DFT results

At the DFT-LDA level, Ta2WTiSi4 [Pmm2] (remark: doubtful: it includes the strain energy of another functional's geometry) shows a formation energy of -0.33 eV/atom.
According to PET-OMat-S (machine-learned potential), TiTaNb2Ni8 [R3m] has a bulk modulus of 196 GPa.
At the r2SCAN meta-GGA level, ordered ZnSn0.5Ge0.5O3 [R3] (+2.25% biaxial strain in the (0001) plane) shows a mean in-plane stress, positive in tension of 8.915 GPa.
According to DFT-LDA, AuCu6 [R-3m] (-1.5% uniaxial strain along [0001], other dimensions held) has a density of states within about 0.2 eV of the Fermi level of 0.295 states/eV per atom.
According to PBE+U, Mn4Au3AgO12 [Im-3] has a volume of 11.2 Å³/atom.
According to DFT-LDA, TiO2 [Pca2_1] (at 6 GPa) (remark: doubtful: it includes the strain energy of another functional's geometry) has an enthalpy relative to the fluorite structure of -183.4 meV/atom.
At the DFT-LDA level, HfSi2O6 [C222] shows a longest distance from Hf to its first shell of neighbours of 1.917 Å.
According to DFT-LDA, LaTaO4 [Cmmm] has a calculated smallest direct gap of 2.656 eV.
According to HSE06@PBE, ordered Sn0.5Ge0.5Se0.5Te0.5 [R3m] (+2.25% shear strain between [0001] and [1-100]) has a calculated smallest direct gap of 0.576 eV.
At the DFT (PBEsol) level, La3TiAl2O9 [Cmmm] shows a density of states within about 0.4 eV of the Fermi level of 0.258 states/eV per atom, a spin polarisation near the Fermi level of 32.04 % and a largest spin moment on one atom of 0.615 μB.
According to DFT (PBEsol), SrBi2O6 [P-31m] (-1.5% uniaxial strain along [0001]) has a lowest optical phonon at the zone centre (negative if imaginary) of 80.95 cm⁻¹, a mean electronic relative permittivity of 4.526 and a long-wavelength refractive index (mean over directions) of 2.127.
According to DFT (PBE), MgSn3Zn2O6 [P3m1] (remark: doubtful) has a mean electron effective mass of 0.68 m_e.